We ran r2SCAN+rVV10 on the reaction N-H* + Hf(OtBu)4 → N-Hf(OtBu)3* + tBuOH (first ligand exchange) on beta-Si3N4 (0001) surface, 6.0 NH2/nm² + 6.0 NH/nm² (1.50 nm² supercell) and found that its new Hf-N bond length in the product is 2.04 angstrom.

When the reaction N-H* + HfCpCl3 → N-HfCl3* + CpH (HfCpCl3 = trichloro(cyclopentadienyl)hafnium) on AlN(0001), with NH2 on three in four of the top Al atoms and NH3 on the rest (1.00 nm² cell) is calculated with r2SCAN+rVV10 (remark: the polar slab has an unscreened field), the newly formed Hf-N bond length in the product is 2.28 angstrom.

When the reaction N-H* + HfCp(NMe2)3 → N-Hf(C5H5)(NMe2)2* + HNMe2 (HfCp(NMe2)3 = (cyclopentadienyl)tris(dimethylamido)hafnium) on amorphous Si2N2O slab bearing NH2 (1.7 nm⁻²), OH (3.4 nm⁻²) and NH (3.4 nm⁻²) (surface cell area 1.18 nm²) is calculated with r2SCAN+rVV10 (remark: its edge-sharing tetrahedra may be unusually reactive; one patch of a glass that a learned potential made; the slab has a lower form), the newly formed Hf-N bond length in the product is 2.07 angstrom.

We ran r2SCAN+rVV10 on the reaction N-H* + HfCl4 → N-HfCl3* + HCl (first ligand exchange) on aminated monoclinic HfO2(001), with 3.8 bridging NH2 and 3.8 bridging OH per nm² (1.06 nm² supercell) (remark: other bonds change too) and found that its new Hf-N bond length in the product is 1.96 angstrom.

When the reaction N-H* + HfCl4 → N-HfCl3* + HCl (first ligand exchange) on θ-TaN(0001), with a full layer of NH in the places of the next N (0.89 nm² cell) is calculated with r2SCAN+rVV10, the new Hf-N bond length in the product is 2.08 angstrom.